{"compound": "AgAlO2", "space_group": "P63/mmc", "system": "+2.4% biaxial strain in the (11-20) plane", "method": "GGA-PBEsol", "median optical excitation energy [eV]": 4.544, "ΔE vs. the undeformed cell [meV atom⁻¹]": 15.36, "average in-plane stress (tensile positive) [GPa]": 9.220}